Simulation summary

We ran PBEsol on r2SCAN+rVV10 geometries on substitutional Y on the Hf site with a paired O vacancy at the 180° domain boundary on the (100) plane in polar Pca2₁ HfO2 (with the tetragonal pattern reversed and the polar layers in register, charge +1, defect at (0, 0, 0) and (0.25, -0.25, 0.25) of the non-polar parent's cell, 3-fold O site, one defect per 51 Å² of wall, wall moving with oxygen crossing the cation plane) (remark: not checked against measurements) and found that its barrier to domain-wall motion in the defect-free reference, same wall area is 0.103 eV.
We ran r2SCAN on r2SCAN+rVV10 geometries on scandium replacing aluminum paired with a vacancy of nitrogen at the 180-degree domain wall on (10-10) in wurtzite AlN (inversion boundary IDB* with zigzag structure, defect charge state +1, located at (0.333, 0.667, 0) and (-0.333, 0.333, 0) of the paraelectric parent cell, periodic wall area 185 Å² per defect, wall moved without bending) (remark: not checked against measurements) and found that its barrier to domain-wall motion in the defect-free reference, same wall area is 6.017 eV.
We ran r2SCAN+rVV10 on substitutional Al on the Zr site with a paired O vacancy at the 180° domain boundary on the (100) plane in polar Pca2₁ ZrO2 (tetragonal mode preserved across the wall, polar layers in registry, charge state +1, defect pair at (0, 0, 0) and (0.25, -0.25, 0.25) in the nonpolar parent cell, 3-fold coordinated O site, one pair per 51 Å² of wall, wall motion with O remaining inside its cation tetrahedron) (remark: not checked against measurements; depends on the cell's width) and found that its barrier to domain-wall motion in the defect-free reference, same wall area is 0.171 eV.
We ran PBEsol on r2SCAN+rVV10 geometries on the W_Nb point defect in R3c LiNbO3, located at the 180° domain wall with wall plane (11-20) (wall of Y type, charge +1, defect at (0.5, 0.5, 0.5) in the non-polar parent phase's rhombohedral cell, coverage of one defect per 82 Å² of wall) (remark: not checked against measurements) and found that its barrier to domain-wall motion in the defect-free reference, same wall area is 0.172 eV.
When gadolinium substituted on the zirconium site at the 180° domain wall on (010) in ferroelectric Pca2_1 ZrO2 (tetragonal mode preserved across the wall, polar layers in registry, charge state -1, defect at (0, 0, 0) in the nonpolar parent cell, one defect per 54 Å² of wall, wall motion with O remaining inside its cation tetrahedron) is calculated with r2SCAN+rVV10 (remark: not checked against measurements), the barrier to domain-wall motion in the defect-free reference, same wall area is 0.096 eV.
We ran HSE06 on r2SCAN+rVV10 geometries on B substituting for Al at the 180° domain wall on (10-10) in wurtzite AlN (zigzag inversion domain boundary IDB*, +4% biaxial strain in the basal plane, charge state 0, one defect per 94 Å² of wall area, wall kept planar as it moves) (remark: not checked against measurements) and found that its barrier to domain-wall motion in the defect-free reference, same wall area is 1.975 eV.
When a proton bound to O at the 180° domain wall on (11-20) in R3c LiTaO3 (wall of Y type, charge +1, defect at (0.625, 0.875, 0.25) in the non-polar parent phase's rhombohedral cell, coverage of one defect per 81 Å² of wall) is calculated with r2SCAN+rVV10 (remark: not checked against measurements), the barrier to domain-wall motion in the defect-free reference, same wall area is 0.130 eV.
We ran r2SCAN+rVV10 on substitutional Al on the Hf site with a paired O vacancy at the 180° domain boundary on the (010) plane in polar Pca2₁ HfO2 (tetragonal mode preserved across the wall, polar layers in registry, charge state +1, defect pair at (0, 0, 0) and (0.25, -0.25, 0.25) in the nonpolar parent cell, 3-fold coordinated O site, one pair per 53 Å² of wall, wall motion with O remaining inside its cation tetrahedron) (remark: not checked against measurements) and found that its barrier to domain-wall motion in the defect-free reference, same wall area is 0.264 eV.
We ran PBEsol on r2SCAN+rVV10 geometries on Si substituting for Zn at the 180° domain wall on (21-30) in wurtzite ZnO (IDB* wall with one kink per 2.5 unit cells, moving by kink propagation, q = +2, wall area per defect 89 Å²) (remark: not checked against measurements) and found that its barrier to domain-wall motion in the defect-free reference, same wall area is 0.482 eV.
We ran LDA on r2SCAN+rVV10 geometries on Mg in place of Al at the 180° domain wall on (10-10) in wurtzite AlN (the zigzag inversion boundary IDB*, at +4% biaxial strain across the polar axis, charge -1, one defect per 94 Å² of wall, wall moving held flat) (remark: not checked against measurements) and found that its barrier to domain-wall motion in the defect-free reference, same wall area is 1.817 eV.
We ran r2SCAN+rVV10 on substitutional Al on the Hf site with a paired O vacancy at the 180° domain boundary on the (110) plane in polar Pca2₁ Hf0.5Zr0.5O2 (with the tetragonal pattern reversed and the polar layers in register, cations ordered in planes that alternate along c, charge +1, defect at (0, 0, 0) and (0.25, -0.25, -0.25) of the non-polar parent's cell, 3-fold O site, one defect per 74 Å² of wall, wall moving with oxygen crossing the cation plane) (remark: not checked against measurements; depends on the cell's width) and found that its barrier to domain-wall motion in the defect-free reference, same wall area is 0.245 eV.
We ran r2SCAN on r2SCAN+rVV10 geometries on Zr substituting for Ga at the 180° domain wall on (10-10) in wurtzite GaN (inversion domain boundary of zigzag IDB* type, charge state +1, wall area per defect 99 Å², wall advancing as a flat plane) (remark: not checked against measurements) and found that its barrier to domain-wall motion in the defect-free reference, same wall area is 3.418 eV.
We ran LDA on r2SCAN+rVV10 geometries on Al in place of Ti at the 180° domain wall on (100) in tetragonal BaTiO3 (with a and b clamped to SrTiO3, charge -1, defect at (0.5, 0.5, 0.5) of the non-polar parent's cell, one defect per 65 Å² of wall, wall moving held flat) (remark: not checked against measurements; may not be converged with the cell's length) and found that its barrier to domain-wall motion in the defect-free reference, same wall area is 0.350 eV.
We ran HSE06 on r2SCAN+rVV10 geometries on C substituting for N at the 180° domain wall on (10-10) in wurtzite AlN (zigzag inversion domain boundary IDB*, +4% biaxial strain in the basal plane, charge state -1, one defect per 94 Å² of wall area, wall kept planar as it moves) (remark: not checked against measurements) and found that its barrier to domain-wall motion in the defect-free reference, same wall area is 1.975 eV.
We ran r2SCAN on r2SCAN+rVV10 geometries on Sc in place of Al paired with O in place of N at the 180° domain wall on (21-30) in wurtzite AlN (an IDB* with a kink every 2½ cells, whose step moves those kinks, charge +1, defect at (0.333, 0.667, 0) and (0.333, 0.667, -0.5) of the non-polar parent's cell, one defect per 82 Å² of wall) (remark: not checked against measurements) and found that its barrier to domain-wall motion in the defect-free reference, same wall area is 1.027 eV.
When a substitutional Si atom occupying the Hf site at the (011) wall between head-to-tail 90° domains in polar orthorhombic HfO2 (Pca21) (twinning operation (a,c,b) with b and c exchanged, wall area per defect 74 Å², defect charge state 0, at (x, y, z) = (0, 0, 0) in the nonpolar parent cell, oxygen not exiting its cation tetrahedron during wall migration) is calculated with LDA on r2SCAN+rVV10 geometries (remark: not checked against measurements), the barrier to domain-wall motion in the defect-free reference, same wall area is 0.088 eV.
We ran PBEsol on r2SCAN+rVV10 geometries on an interstitial Li at the 180° domain wall on (010) in polar orthorhombic (Pca21) Hf0.5Zr0.5O2 (with the tetragonal pattern reversed and the polar layers in register, which is locally Pbca, cations ordered in planes that alternate along c, charge +1, defect at (0, 0, 0.5) of the non-polar parent's cell, one defect per 53 Å² of wall, wall moving with oxygen crossing the cation plane) (remark: not checked against measurements) and found that its barrier to domain-wall motion in the defect-free reference, same wall area is 0.729 eV.
When the Zr_Nb point defect in R3c LiNbO3, located at the 180° domain wall with wall plane (11-20) (wall of Y type, charge -1, defect at (0, 0, 0) in the non-polar parent phase's rhombohedral cell, coverage of one defect per 82 Å² of wall) is calculated with r2SCAN+rVV10 (remark: not checked against measurements), the barrier to domain-wall motion in the defect-free reference, same wall area is 0.212 eV.
When S in place of N at the 180° domain wall on (11-20) in wurtzite AlN (the armchair inversion boundary, charge +1, one defect per 107 Å² of wall, wall moving held flat) is calculated with LDA on r2SCAN+rVV10 geometries (remark: not checked against measurements), the barrier to domain-wall motion in the defect-free reference, same wall area is 1.946 eV.
When nitrogen substituted on the oxygen site at the 180° domain wall on (010) in ferroelectric Pca2_1 Hf0.5Zr0.5O2 (with the tetragonal pattern kept and the polar layers in register, cations ordered in planes that alternate along c, at +1% biaxial strain across the polar axis, charge -1, defect at (0.25, 0.75, 0.25) of the non-polar parent's cell, 3-fold O site, one defect per 53 Å² of wall, wall moving with oxygen staying in its cation tetrahedron) is calculated with r2SCAN on r2SCAN+rVV10 geometries (remark: not checked against measurements), the barrier to domain-wall motion in the defect-free reference, same wall area is 0.203 eV.
We ran r2SCAN+rVV10 on gadolinium substituted on the hafnium site at the 180° domain wall on (100) in ferroelectric Pca2_1 Hf0.5Zr0.5O2 (tetragonal pattern preserved, polar layers aligned, layered cation ordering alternating along c, charge state -1, defect at (0, 0, 0) in the nonpolar parent cell, one defect per 51 Å² of wall area, wall motion with O remaining inside its cation tetrahedron) (remark: not checked against measurements; depends on the cell's width) and found that its barrier to domain-wall motion in the defect-free reference, same wall area is 0.281 eV.
When O-bound H⁺ at the 180° DW on (010) in o-Hf0.5Zr0.5O2 (Pca2_1) (same sign of tetragonal distortion in both domains, no polar-layer offset, cations layered along [001], defect of charge +1 at fractional coordinates (0.25, 0.25, 0.25) of the paraelectric parent, 4-coordinated oxygen site, wall area 53 Å² per defect, oxygen stays within its cation tetrahedron as the wall moves) is calculated with LDA on r2SCAN+rVV10 geometries (remark: not checked against measurements), the barrier to domain-wall motion in the defect-free reference, same wall area is 0.080 eV.
When an interstitial O at the 180° domain wall on (010) in polar orthorhombic (Pca21) Hf0.5Zr0.5O2 (with the tetragonal pattern reversed and the polar layers in register, which is locally Pbca, cations ordered in planes that alternate along c, charge -2, defect at (0.5, 0, 1) of the non-polar parent's cell, one defect per 53 Å² of wall, wall moving with oxygen crossing the cation plane) is calculated with HSE06 on r2SCAN+rVV10 geometries (remark: not checked against measurements), the barrier to domain-wall motion in the defect-free reference, same wall area is 0.849 eV.
When Hf in place of Nb at the 180° domain wall on (11-20) in R3c LiNbO3 (the Y wall, charge -1, defect at (0, 0, 0) of the non-polar parent's rhombohedral cell, one defect per 82 Å² of wall) is calculated with LDA on r2SCAN+rVV10 geometries (remark: not checked against measurements), the barrier to domain-wall motion in the defect-free reference, same wall area is 0.141 eV.
When W in place of Hf at the 180° domain wall on (010) in polar orthorhombic (Pca21) HfO2 (with the tetragonal pattern kept and the polar layers in register, charge +2, defect at (0, 0, 0) of the non-polar parent's cell, one defect per 53 Å² of wall, wall moving with oxygen staying in its cation tetrahedron) is calculated with LDA on r2SCAN+rVV10 geometries (remark: not checked against measurements), the barrier to domain-wall motion in the defect-free reference, same wall area is 0.191 eV.
When substitutional Y on the Zr site with a paired O vacancy at the 180° domain boundary on the (010) plane in polar Pca2₁ ZrO2 (for a complex in the +1 charge state at (0, 0, 0) and (0.25, -0.25, -0.25) of the nonpolar parent cell, one per 54 Å² of wall, 3-fold oxygen site, tetragonal distortion inverted, polar layers in registry, Pbca-like wall advancing as O moves through the cation plane) is calculated with LDA on r2SCAN+rVV10 geometries (remark: not checked against measurements), the barrier to domain-wall motion in the defect-free reference, same wall area is 0.690 eV.
When N in place of O at the 180° domain wall on (100) in polar orthorhombic (Pca21) ZrO2 (with the tetragonal pattern kept and the polar layers in register, charge -1, defect at (0.25, 0.75, 0.25) of the non-polar parent's cell, 3-fold O site, one defect per 51 Å² of wall, wall moving with oxygen staying in its cation tetrahedron) is calculated with r2SCAN+rVV10 (remark: not checked against measurements; depends on the cell's width), the barrier to domain-wall motion in the defect-free reference, same wall area is 0.171 eV.
When Ca_Ba at the 180° (100) domain wall in tetragonal BaTiO3 (a and b constrained to SrTiO3 substrate values, total defect charge q = 0, defect at x, y, z = (0, 0, 0) in the non-polar parent phase cell, one per 65 Å² of wall area, no bowing or kinks during wall motion) is calculated with LDA on r2SCAN+rVV10 geometries (remark: not checked against measurements; may not be converged with the cell's length), the barrier to domain-wall motion in the defect-free reference, same wall area is 0.350 eV.
We ran r2SCAN on r2SCAN+rVV10 geometries on magnesium substituted on the hafnium site at the 180° domain wall on (010) in ferroelectric Pca2_1 Hf0.5Zr0.5O2 (tetragonal pattern preserved, polar layers aligned, layered cation ordering alternating along c, charge state -2, defect at (0, 0, 0) in the nonpolar parent cell, one defect per 53 Å² of wall area, wall motion with O remaining inside its cation tetrahedron) (remark: not checked against measurements) and found that its barrier to domain-wall motion in the defect-free reference, same wall area is 0.158 eV.
When substitutional Y on the Hf site with a paired O vacancy at the 180° domain boundary on the (100) plane in polar Pca2₁ Hf0.5Zr0.5O2 (unchanged tetragonal pattern, no offset of the polar layers, alternating (001) cation layers, defect complex of charge +1 at (0, 0, 0) and (0.25, -0.25, -0.25) in the nonpolar parent's unit cell, 3-coordinated O site, one complex per 51 Å² of domain wall, wall propagating by O shifts within the same cation tetrahedron) is calculated with r2SCAN+rVV10 (remark: not checked against measurements; depends on the cell's width), the barrier to domain-wall motion in the defect-free reference, same wall area is 0.281 eV.
When a (10-10) 180° domain wall decorated with a nitrogen vacancy in wurtzite AlN (zigzag inversion domain boundary IDB*, -2% biaxial strain in the basal plane, charge state +1, one defect per 92 Å² of wall area, wall kept planar as it moves) is calculated with r2SCAN on r2SCAN+rVV10 geometries (remark: not checked against measurements), the barrier to domain-wall motion in the defect-free reference, same wall area is 3.798 eV.
When nitrogen substituted on the oxygen site at the 180° domain wall on (010) in ferroelectric Pca2_1 HfO2 (opposite tetragonal-mode signs in the two domains, no polar-layer offset (locally Pbca), q = -1, defect at nonpolar parent coordinates (0.25, 0.25, 0.25), 4-coordinate O site, 53 Å² of DW per defect, DW motion with O crossing the cation plane) is calculated with PBEsol on r2SCAN+rVV10 geometries (remark: not checked against measurements), the barrier to domain-wall motion in the defect-free reference, same wall area is 0.806 eV.